Relaxed structures from a DFT study of the aqueous cleavage of the Si-Si bond of SiH2(SiH3)-SiH3 (a cluster model of silicon) by water; 6 further explicit waters

They can include metastable forms and fragments. Learned potentials proposed many of the starting structures.

The reactants' complex (22 H, 7 O and 3 Si atoms, singlet), relaxed in B3LYP-D4 in a continuum of water:
32
pbc="F F F"
Si -3.097 -1.396 0.246
Si -1.673 0.464 0.387
Si -1.343 1.091 2.623
O 2.113 -0.281 1.986
O 0.201 -2.529 -1.31
O 0.631 -2.48 1.38
O 2.606 1.088 -0.292
O 1.481 -0.39 -2.373
O 0.941 3.293 -0.69
O 0.03 1.903 -2.886
H -2.537 -2.535 1.02
H -4.429 -1.058 0.816
H -3.289 -1.828 -1.163
H -0.368 0.155 -0.243
H -2.284 1.605 -0.35
H -0.34 2.183 2.733
H -0.874 -0.067 3.427
H -2.624 1.574 3.207
H 2.981 -0.53 2.337
H 2.305 0.233 1.156
H 0.548 -3.381 -1.615
H 0.343 -2.527 -0.328
H 1.152 -1.672 1.625
H -0.185 -2.428 1.899
H 2.27 0.532 -1.033
H 2.05 1.9 -0.337
H 2.053 -0.705 -3.089
H 1.026 -1.198 -2.014
H 0.242 3.395 -0.026
H 0.507 2.853 -1.462
H -0.917 1.699 -2.885
H 0.48 1.036 -2.743

The products' complex (22 H, 7 O and 3 Si atoms, singlet), relaxed in B3LYP-D4 in a continuum of water:
32
pbc="F F F"
Si -2.637 2.392 -0.905
Si -2.602 0.137 -0.233
Si -0.814 -3.408 0.976
O 1.091 3.063 0.481
O 0.911 -0.631 -1.709
O -1.061 -0.374 0.096
O 1.27 2.077 -2.074
O 2.83 -1.916 -0.216
O 2.54 -0.766 2.252
O 0.34 0.844 1.923
H -4.033 2.829 -1.183
H -2.075 3.27 0.156
H -1.831 2.586 -2.141
H -3.483 -0.047 0.954
H -3.104 -0.734 -1.325
H -0.331 -3.304 -0.42
H -2.239 -3.009 1.061
H -0.7 -4.827 1.407
H 0.639 1.657 1.447
H 1.134 2.739 -0.454
H 0.615 -1.125 -2.489
H 0.13 -0.603 -1.096
H 0.013 -2.575 1.879
H 0.343 3.68 0.496
H 1.141 1.1 -2.006
H 0.51 2.391 -2.589
H 2.6 -2.857 -0.188
H 2.141 -1.501 -0.79
H 3.359 -0.28 2.429
H 2.68 -1.195 1.369
H 1.156 0.302 2.063
H -0.535 0.086 0.829

An intermediate (22 H, 7 O and 3 Si atoms, singlet), relaxed in B3LYP-D4 in a continuum of water:
32
pbc="F F F"
Si -2.878 -1.726 -0.95
Si -2.2 -0.166 0.665
Si -4.309 1.132 0.275
O 1.154 0.626 2.258
O 0.994 -1.237 -1.104
O -0.525 -0.988 1.032
O 0.861 1.393 -1.706
O 3.637 -1.587 -0.511
O 4.471 0.906 0.059
O 2.191 2.017 0.404
H -2.979 -1.054 -2.279
H -2.007 -2.924 -1.15
H -4.243 -2.241 -0.636
H -1.411 1.03 0.239
H -2.619 -0.372 2.087
H -4.561 1.647 -1.119
H -4.364 2.393 1.1
H -5.61 0.456 0.622
H 1.754 1.477 1.177
H 0.643 1.156 2.888
H 0.614 -1.906 -1.693
H 0.405 -1.215 -0.286
H -0.612 -1.829 1.509
H 0.491 -0.005 1.83
H 0.859 0.404 -1.602
H -0.066 1.657 -1.592
H 3.698 -2.174 0.258
H 2.668 -1.512 -0.704
H 4.952 1.245 -0.712
H 4.222 -0.033 -0.169
H 3.126 1.612 0.252
H 1.643 1.818 -0.443

An intermediate (22 H, 7 O and 3 Si atoms, singlet), relaxed in B3LYP-D4 in a continuum of water:
32
pbc="F F F"
Si -4.239 -0.571 0.455
Si -2.761 0.769 -0.791
Si -0.778 -1.747 1.802
O 0.273 2.472 0.922
O 0.727 -0.079 -2.185
O -1.173 0.538 -0.33
O 2.87 1.552 -1.922
O 2.276 -2.042 -1.046
O 2.784 -0.82 1.311
O 2.677 1.635 0.636
H -3.965 -2.022 0.284
H -4.2 -0.239 1.902
H -5.621 -0.306 -0.037
H -3.107 2.204 -0.609
H -2.897 0.456 -2.239
H -0.619 -3.183 1.329
H -1.762 -1.984 2.934
H 0.493 -1.666 2.648
H 1.72 1.972 0.804
H -0.031 2.498 1.843
H 0.288 -0.248 -3.032
H 0.008 0.163 -1.546
H -1.032 -0.243 0.39
H -0.297 1.794 0.475
H 2.065 1.014 -2.137
H 2.727 2.418 -2.334
H 1.752 -2.849 -0.926
H 1.671 -1.406 -1.497
H 2.021 -1.044 1.878
H 2.615 -1.316 0.464
H 2.716 0.643 0.938
H 2.8 1.639 -0.385
